Simulation summary

r2SCAN gives the (0 0 1) surface plane of Ta₅Ni₄P₄ (I4/m) (Ta₅Ni₄P₄-terminated, with Ta₅Ni₄P₄ beneath) a specific surface energy of 2.60 J m-2. r2SCAN predicts that the (100) surface of NiSbF (Pmmn) (ending in half a plane of NiSbF over NiSbF) has a specific surface energy of 0.37 J m-2. r2SCAN gives the (1 1̄ 1) surface plane of Zr₃(AsO₄)₄(O₂)₂ (P1̄) (O-terminated, with 2 O (out of 3 O), O (out of 3 O) and As beneath) a specific surface energy of 0.49 J m-2. r2SCAN+U predicts that the (010) surface of monoclinic FeNbO4 (P2/c) (ending in 2 O over Fe) has a specific surface energy of 0.86 J m-2. r2SCAN gives the (0 1 0) surface plane of LaP₂ (Cc) (P-terminated, with La beneath) a specific surface energy of 0.99 J m-2. r2SCAN gives the (100) surface of SmCoIn5 (P4/mmm) (ending in half a plane of In over SmCoIn2) a specific surface energy of 1.05 J m-2. r2SCAN+rVV10 gives the (001) surface of KSn2Br5 (I4/mcm) (ending in half a plane of Sn2Br over 2 Br) a specific surface energy of 0.29 J m-2. r2SCAN gives the (010) surface of KCu2VS4 (Ama2) (ending in S over K) a specific surface energy of 0.15 J m-2. r2SCAN+rVV10 predicts that the (1 1 2) surface plane of ordered Cd₀.₅Zn₀.₅Te (P4̄m2) (Te-terminated, with CdZn beneath) has a specific surface energy of 0.39 J m-2. r2SCAN gives the (0 1 0) surface plane of Y₂AgSe (Cmcm) (Se-terminated, with Y beneath) a specific surface energy of 0.58 J m-2. r2SCAN+U predicts that the (100) surface of NaVSi2O6 (C2/c) (ending in half a plane of NaV over O) has a specific surface energy of 1.18 J m-2. r2SCAN+rVV10 gives the (101̄1) surface plane of Na₄CdP₂ (R3̄m) (Na-terminated, with Na and P beneath) a specific surface energy of 0.35 J m-2. r2SCAN predicts that the (1 0 0) surface plane of ScGe₂TaO₈ (I4̄m2) (O-terminated, with O and ScGe₂TaO₄ beneath) has a specific surface energy of 0.92 J m-2. r2SCAN gives the (0 0 1) surface plane of Ca₃VN₃ (Cmcm) (Ca₃VN₃-terminated, with Ca₃VN₃ beneath) a specific surface energy of 0.96 J m-2. r2SCAN+rVV10 gives the (1 0 2̄) surface plane of BiAs₃S₆ (P2₁/m) (Bi-terminated, with S beneath) a specific surface energy of 0.25 J m-2. r2SCAN predicts that the (0 0 1) surface plane of ScGeO (P4/nmm) (terminated by half a plane of Ge, with Sc beneath) has a specific surface energy of 1.06 J m-2. r2SCAN predicts that the (001) surface of Ce4Tm11S22 (C2/m) (ending in S over S) has a specific surface energy of 0.82 J m-2. r2SCAN predicts that the (0 0 1) surface plane of Ba₃Mg₇In₄ (C2/m) (terminated by half a plane of Mg, with Mg and Mg beneath) has a specific surface energy of 0.60 J m-2. r2SCAN predicts that the (1 0 0) surface plane of ordered Mg₀.₅Zn₀.₅O (Pna2₁) (MgZnO₂-terminated, with MgZnO₂ beneath) has a specific surface energy of 1.30 J m-2. r2SCAN predicts that the (1 1 0) surface plane of TbMn₄Al₈ (I4/mmm) (terminated by half a plane of Mn, with 2 Al beneath) has a specific surface energy of 1.77 J m-2. r2SCAN+rVV10 predicts that the (0 2 1) surface plane of Ta₂NiS₅ (Cmcm) (S-terminated, with S, Ta, Ni and S beneath) has a specific surface energy of 0.38 J m-2. r2SCAN+U predicts that the (0 1 0) surface plane of V₂SiO₄ (Pnma) (terminated by half a plane of V, with O beneath) has a specific surface energy of 1.61 J m-2. r2SCAN predicts that the (1 0 0) surface plane of zhangpeishanite (BaClF) (BaClF-terminated, with BaClF beneath) has a specific surface energy of 0.50 J m-2. r2SCAN+rVV10 predicts that the (1 0 1) surface plane of Ca₅Bi₃O (I4/mcm) (terminated by half a plane of Ca, with Bi beneath) has a specific surface energy of 0.82 J m-2. r2SCAN predicts that the (112) surface of MoMn2B4 (Immm) (ending in B over MnB) has a specific surface energy of 1.98 J m-2. r2SCAN predicts that the (3 1 0) surface plane of HfTi₄Bi₄ (I4/m) (Bi-terminated, with Ti, Bi and Ti beneath) has a specific surface energy of 0.61 J m-2. r2SCAN+U gives the (0 1 0) surface plane of Ba₃Mo₂O₂(PO₄)₄ (P1̄) (O-terminated, with O and Ba₂O₂ beneath) a specific surface energy of 0.48 J m-2. r2SCAN gives the (1 1 1) surface plane of TiCuGa₂ (P4/mmm) (TiCuGa₂-terminated, with TiCuGa₂ beneath) a specific surface energy of 1.67 J m-2. r2SCAN predicts that the (0 0 1) surface plane of MgGe₂O₅ (P1̄) (terminated by half a plane of Ge, with O beneath) has a specific surface energy of 1.47 J m-2. r2SCAN+U predicts that the (110) surface of MgFe2O4 (Fd-3m) (ending in half a plane of O over half a plane of Fe, half a plane of O and MgFeO2) has a specific surface energy of 1.62 J m-2. r2SCAN predicts that the (0 0 1) surface plane of Ta₂V₂C₃ (C2/m) (V-terminated, with C beneath) has a specific surface energy of 2.41 J m-2. r2SCAN+U gives the (1 0 2̄) surface plane of CaMnF₅ (C2/c) (F-terminated, with CaMnF₃ beneath) a specific surface energy of 0.43 J m-2.